DFT results

Calculations on KBaY(BO$_{3}$)$_{2}$ in R3m, No. 160 with r2SCAN yield an energy separation ΔE to the next valence band of 0.50 eV.